Computed values

Compound, System, Method, Remark, Result
a-In–Ga–Zn–O with cation ratio In:Ga:Zn = 2:3:1, "O atom (neighbours Ga at 1.91 Å (which has 5 O), Zn at 1.95 Å (4 O), Zn at 1.98 Å (4 O), In at 2.20 Å (6 O)), defect-free, melt-quenched sample 3, broadened by 1 eV, energy scale aligned to the experimental peak of ZnO", LAK with a full core hole on r²SCAN geometries, such values missed their lab check; a learned potential made the glass, "leading-edge position of the O K-edge XAS at σ_abs = 0.25 Mb 532.72 eV; O K-edge XAS intensity-weighted average energy (IWAE, 528–548 eV) 538.55 eV; energy of the sole O K-edge XANES peak 535.4 eV"
amorphous In-Ga oxide (In:Ga = 3:1), "O atom (neighbours Ga at 1.90 Å (which has 5 O), In at 2.12 Å (5 O), In at 2.18 Å (6 O)), defect-free, quenched sample 8, 1 eV broadening, energy scale calibrated to ZnO's measured peak", r²SCAN with a full core hole, such values missed their lab check; a learned potential made the glass, "leading-edge position of the O K-edge XAS at σ_abs = 0.25 Mb 531.84 eV; O K-edge XAS intensity-weighted average energy (IWAE, 528–548 eV) 538.28 eV; energy position of peak 1 of 4 in the O K-edge X-ray absorption near-edge structure 533.7 eV; absorption peak position E_peak at the O K edge (peak 2 of 4) 536.2 eV; hν at O K-edge XAS peak 3 of 4 539.5 eV; energy of the 4th of 4 peaks in the oxygen K-edge X-ray absorption spectrum 543.4 eV"
low-density amorphous InGaZnO4 (5.53 g/cm³), "O atom (neighbours Ga at 1.83 Å (which has 5 O), In at 2.12 Å (6 O), In at 2.13 Å (5 O)), defect-free, melt-quenched sample 6, broadened by 1 eV, energy scale aligned to the experimental peak of ZnO", LAK with a full core hole on r²SCAN geometries, such values missed their lab check; a learned potential made the glass, "leading-edge position of the O K-edge XAS at σ_abs = 0.25 Mb 531.97 eV; O K-edge XAS intensity-weighted average energy (IWAE, 528–548 eV) 538.49 eV; energy position of peak 1 of 2 in the O K-edge X-ray absorption near-edge structure 534.5 eV; absorption peak position E_peak at the O K edge (peak 2 of 2) 538.2 eV"
amorphous In-Zn oxide (In:Zn = 2:1), "O atom (neighbours Zn at 2.01 Å (which has 4 O), In at 2.03 Å (4 O), In at 2.17 Å (6 O), In at 2.23 Å (6 O); 3.92 Å from the defect) at an O vacancy (charge +2; the missing O was bonded to 3 In and 1 Zn; nearest metals In at 2.3 Å, Zn at 2.4 Å, In at 2.7 Å, In at 2.8 Å and In at 3.0 Å), 1 eV broadening, energy scale calibrated to ZnO's measured peak", LAK with a full core hole on r²SCAN geometries, such values missed their lab check; a learned potential made the glass; includes a lasting rearrangement of the glass, "leading-edge position of the O K-edge XAS at σ_abs = 0.25 Mb 531.53 eV; O K-edge XAS intensity-weighted average energy (IWAE, 528–548 eV) 538.25 eV; energy position of peak 1 of 3 in the O K-edge X-ray absorption near-edge structure 534.7 eV; absorption peak position E_peak at the O K edge (peak 2 of 3) 537.3 eV; hν at O K-edge XAS peak 3 of 3 541.1 eV"
amorphous In-Ga-O with In:Ga = 2:1, "O atom (neighbours In at 2.06 Å (which has 5 O), In at 2.15 Å (6 O), In at 2.28 Å (6 O), In at 2.42 Å (6 O)), defect-free, melt-quenched sample 8, broadened by 1 eV, energy scale aligned to the experimental peak of ZnO", r²SCAN with a full core hole, such values missed their lab check; a learned potential made the glass, "leading-edge position of the O K-edge XAS at σ_abs = 0.25 Mb 531.51 eV; O K-edge XAS intensity-weighted average energy (IWAE, 528–548 eV) 538.12 eV; energy position of peak 1 of 4 in the O K-edge X-ray absorption near-edge structure 533.1 eV; absorption peak position E_peak at the O K edge (peak 2 of 4) 535.8 eV; hν at O K-edge XAS peak 3 of 4 538.8 eV; energy of the 4th of 4 peaks in the oxygen K-edge X-ray absorption spectrum 541.2 eV"
amorphous In-Ga-Zn oxide (In:Ga:Zn = 1:4:1), "O atom (neighbours Ga at 1.82 Å (which has 4 O), Ga at 1.87 Å (4 O), Ga at 2.19 Å (5 O); 2.62 Å from the defect) at an O vacancy (charge +2; the missing O was bonded to 2 Ga and 1 Zn; nearest metals Ga at 1.6 Å, Ga at 2.4 Å, Zn at 2.7 Å, Ga at 3.0 Å and Ga at 3.5 Å), 1 eV broadening, energy scale calibrated to ZnO's measured peak", r²SCAN with half a core hole, such values missed their lab check; a learned potential made the glass; includes a lasting rearrangement of the glass, "leading-edge position of the O K-edge XAS at σ_abs = 0.25 Mb 532.53 eV; O K-edge XAS intensity-weighted average energy (IWAE, 528–548 eV) 538.98 eV; energy position of peak 1 of 3 in the O K-edge X-ray absorption near-edge structure 533.9 eV; absorption peak position E_peak at the O K edge (peak 2 of 3) 536.2 eV; hν at O K-edge XAS peak 3 of 3 539.6 eV"
a-In–Ga–Zn–O with cation ratio In:Ga:Zn = 2:1:1, "O atom (neighbours In at 2.10 Å (which has 5 O), In at 2.12 Å (5 O), In at 2.25 Å (6 O), In at 2.41 Å (6 O)), defect-free, melt-quenched sample 5, broadened by 1 eV, energy scale aligned to the experimental peak of ZnO", r²SCAN with a full core hole, such values missed their lab check; a learned potential made the glass, "leading-edge position of the O K-edge XAS at σ_abs = 0.25 Mb 531.75 eV; O K-edge XAS intensity-weighted average energy (IWAE, 528–548 eV) 537.91 eV; energy position of peak 1 of 2 in the O K-edge X-ray absorption near-edge structure 533.7 eV; absorption peak position E_peak at the O K edge (peak 2 of 2) 538.5 eV"
a-In–Ga–Zn–O with cation ratio In:Ga:Zn = 1:3:2, "O atom (neighbours Ga at 1.88 Å (which has 4 O), Zn at 1.99 Å (4 O), Zn at 2.08 Å (5 O), Zn at 2.20 Å (4 O); 2.79 Å from the defect) at an O vacancy (charge 0; the missing O was bonded to 2 In and 2 Zn; nearest metals Zn at 1.4 Å, In at 1.8 Å, Zn at 2.3 Å, In at 3.1 Å and Zn at 3.2 Å), 1 eV broadening applied, energy calibrant: measured ZnO peak", r²SCAN with half a core hole, such values missed their lab check; a learned potential made the glass, "leading-edge position of the O K-edge XAS at σ_abs = 0.25 Mb 532.05 eV; O K-edge XAS intensity-weighted average energy (IWAE, 528–548 eV) 539.00 eV; energy position of peak 1 of 4 in the O K-edge X-ray absorption near-edge structure 534.6 eV; absorption peak position E_peak at the O K edge (peak 2 of 4) 537.6 eV; hν at O K-edge XAS peak 3 of 4 541.6 eV; energy of the 4th of 4 peaks in the oxygen K-edge X-ray absorption spectrum 547.1 eV"